First-principles data

## bare monoclinic ZrO2(-111), Si atom (in H6NSi2; bonded to 3 H and N; one of 2 alike) of reacted trisilylamine (split into SiH3 (on O) and H6NSi2 (on Zr)), coverage 0.75 per nm²
PBEsol ΔSCF on r2SCAN+rVV10 geometries results
remark: not checked against measurements; other products may be lower
Si 2p3/2 core-level shift (CLS) referenced to Si coordinated by 3 H and N in gas-phase SiH3(NSi2H6): -1.37 eV

## Ti(CH3CH(CH3)O)(NH3)* → Ti(NH3)* + CH3CH(CH3)O* on the N/Ti-terminated TiN(100) surface
rev-vdW-DF2 results
remark: this method missed its lab check; the top lies below the separated reactants or products
transition-state energy relative to the adsorbed reactant: 1.08 eV

## a-InGaZnO4 model prepared by cooling at 270 K/ps, O atom (bonded to 1 In and 3 Zn; 3.86 Å from the defect) at an O vacancy holding one H (charge +1; as H on metal; the missing O was bonded to 1 In and 3 Zn; nearest metals Zn at 1.9 Å, Zn at 1.9 Å, Zn at 2.3 Å, In at 2.4 Å and Ga at 3.6 Å)
HSE06 on r2SCAN geometries results
remark: such values missed their lab check; a learned potential made the glass
C_Q(¹⁷O): 2.68 MHz

## one Au adatom on unsupported monolayer 1H-MoS2 with both S sites of one vertical column occupied by O, saddle-point geometry for through-sheet diffusion
r2SCAN+rVV10 results
E_def(sheet): 7.48 eV

## the reaction CH* → C* + H* on Si-terminated CoSi2(111)
RPBE//rev-vdW-DF2 results
remark: not checked against measurements; the surface itself rearranges
reaction energy for separately adsorbed reactants and products: 0.62 eV

## W replacing Si at the (113) twin boundary in C54-phase TiSi2, 1 solute atom per 0.72 nm², axes chosen with a < b < c
DFT-r2SCAN results
remark: not checked against measurements; the fracture surfaces are metastable
Rice-Wang ΔW_sep per solute, no solute migration to a better surface site after cleavage (< 0 embrittling): 1.03 eV
change in work of separation per unit area (solute left in its as-cleaved position): 0.23 J/m²
ΔE_seg,surf vs substitutional site in bulk TiSi2, as-cleaved solute position, negative if bound: -0.78 eV

## amorphous In-Ga-Zn-O (In:Ga:Zn = 1:3:2), O atom (bonded to 2 In and 2 Ga; 3.99 Å from the defect) at interstitial H (charge -1; as a hydroxyl; nearest metals Zn at 2.3 Å, Ga at 2.4 Å, Ga at 2.4 Å, In at 2.8 Å and In at 3.2 Å)
DFT-r2SCAN results
remark: not checked against measurements; a learned potential made the glass; metals trap two of the electrons, and in HSE06 such forms are almost never as stable as charge +1; includes a lasting rearrangement of the glass; without the cell's charged background, about 0.2 eV higher per unit of positive charge; with the core hole its sign may differ
initial-state ΔBE(O 1s) vs. the O mean in the defect-free film: 0.15 eV
initial-state O 1s core-level binding energy shift relative to the same atom in the defect-free structure: 0.12 eV

## beta-trisilicon tetranitride, substitutional Au on the Si site, total spin moment of 1 μB in the -2 charge state and 0 μB in the -3 charge state
DFT-r2SCAN results
remark: such values missed their lab check
spectral width of the emission at T = 0 K (e⁻ capture, initial q = -2): 0.43 eV
emission linewidth at 0 K for hole capture by the -3 charge state: 0.44 eV

## cubic trimolybdenum silicide (Pm-3n), freestanding 0.78 nm thick membrane with (110) surface orientation, made, 9-atomic-layer slab with two Si-terminated surfaces
RPBE on rescaled r2SCAN geometries results
remark: this method missed its lab check on elements' work functions
workfunction ϕ: 4.43 eV

## alpha-quartz silicon dioxide (P3221), complex formed by substitutional B on the Si site and substitutional C on the O site, charge -1, spin 1, about C1 symmetry, nucleus: Si with 3 O at 1.63 to 1.64 Å and 1 C at 1.78 Å, 1.78 Å from the atom with the most spin
DFT-HSE06 results
net spin within the atom's Voronoi cell: 0.087 electrons
s contribution to the site's PAW-sphere spin magnetisation: -0.006 electrons
local p-channel spin population (PAW-sphere projection): 0.008 electrons
d-projected spin magnetization within the atom's PAW sphere: 0.030 electrons

## cubic aluminium arsenide (F-43m), S_As at the ISF on the (111) plane, q = +1
PBEsol on r2SCAN geometries results
remark: not checked against measurements
dopant segregation energy at the site closest to the fault plane, taken from the side of the polar fault with the lower dopant energy, negative values meaning segregation is favored: 0.026 eV
dopant segregation energy at the most favorable site near the fault, taken from the side of the polar fault with the lower dopant energy, negative values meaning segregation is favored: 0.003 eV

## the gas-phase ion-pair formation e⁻ + RuH(CO) → Ru(CO)⁺ + H⁻ + e⁻
PBE0-D3(BJ)//ωB97X-D3(BJ) results
remark: not checked against measurements
0 K thermochemical limit for the reaction: 9.71 eV